First-principles data

tetragonal Rb2SnI2Br4 (I4/mmm, No. 139)
functional: r²SCAN+rVV10
VB1–VB2 splitting: 0.00 eV

tetragonal KLa5S8 (I-4, No. 82)
functional: DFT-r2SCAN
density of states effective mass for electrons: 0.88 m_0
NC (300 K): 2.1e+19 cm⁻³
energy offset of the second conduction band from the first: 0.13 eV
mh*: 1.4 m_0
hole density-of-states effective mass: 4.2 m_0
effective valence band density of states (300 K): 2.2e+20 cm⁻³

Mg3Rh4Sn (P4/mmm)
functional: DFT-r2SCAN
Im ε_inter at ħω = 0.5 eV: 20
Im ε_inter at ħω = 0.75 eV: 19
Im ε_inter at ħω = 1 eV: 19
Im ε_inter at ħω = 1.25 eV: 19
Im ε_inter at ħω = 1.5 eV: 20
Im ε_inter at ħω = 2 eV: 16

tetragonal LaPdSi3 (I4mm, No. 107)
functional: DFT-r2SCAN
La 5d projected DOS at the Fermi level (states/eV per La atom): 0.24
La 4f projected DOS at the Fermi level (states/eV per La atom): 0.093
Pd 4d projected DOS at the Fermi level (states/eV per Pd atom): 0.11
Si 3p projected DOS at the Fermi level (states/eV per Si atom): 0.20

tetragonal BaPd4BiAs2 (P4/mmm, No. 123)
functional: DFT-r2SCAN
Bi 6p orbital occupancy per atom: 3.1
normalized first moment of the occupied Bi 6p projected density of states about EF: -3.79 eV
As 4s orbital occupancy per atom: 1.7
normalized first moment of the occupied As 4s projected density of states about EF: -11.32 eV
As 4p orbital occupancy per atom: 3.9
normalized first moment of the occupied As 4p projected density of states about EF: -3.35 eV

La2Pd9Sb3 (Cmcm)
functional: DFT-r2SCAN
electronic DOS at the Fermi energy: 0.45 per eV per atom

monoclinic CaPtAuSb2 (P21/m, No. 11)
functional: DFT-r2SCAN
ε′(633 nm): 0.23
imaginary part of the dielectric constant at a wavelength of 633 nm: 14

orthorhombic Co4Ir5 (Immm, No. 71)
functional: DFT-r2SCAN
remark: metallic, and in good metals electrons carry most of the heat
B/G: 2.06
compressional wave velocity: 5.21 km s⁻¹
transverse elastic wave velocity vt: 2.83 km s⁻¹
average sound velocity: 3.15 km s⁻¹
characteristic Debye temperature Θ: 401 K
minimum lattice contribution to the thermal conductivity: 1.1 W/mK